Simulation summary

compound	symmetry	theory	result
CaCo2Ga	R-3m	DFT-r2SCAN	EFG tensor eigenvalue Vzz for Ca -4.98 ×10²¹ V/m²; Ca-site field-gradient asymmetry parameter 0.00; Ca quadrupolar coupling constant CQ (absolute value) 4.91 MHz; highest ν_NQR(Ca) 1.05 MHz; EFG tensor eigenvalue Vzz for Co 2.13 ×10²¹ V/m²; Co-site field-gradient asymmetry parameter 0.00
BaPdSb3	Cmcm	r²SCAN+rVV10	EFG tensor eigenvalue Vzz for Ba -4.17 ×10²¹ V/m²; Ba-site field-gradient asymmetry parameter 0.29; Ba quadrupolar coupling constant CQ (absolute value) 23.8 MHz; highest ν_NQR(Ba) 12.1 MHz; EFG tensor eigenvalue Vzz for Pd -3.66 ×10²¹ V/m²; Pd-site field-gradient asymmetry parameter 0.68
Ni2CoV3(PO4)6	P1	r²SCAN+U	EFG tensor eigenvalue Vzz for Co 10.2 ×10²¹ V/m²; Co-site field-gradient asymmetry parameter 0.22; Co quadrupolar coupling constant CQ (absolute value) 104 MHz; highest ν_NQR(Co) 22.1 MHz
NH4PbCl3	R3	DFT-r2SCAN	EFG tensor eigenvalue Vzz for Cl 7.60 ×10²¹ V/m²; Cl-site field-gradient asymmetry parameter 0.55; Cl quadrupolar coupling constant CQ (absolute value) 15.0 MHz; highest ν_NQR(Cl) 7.87 MHz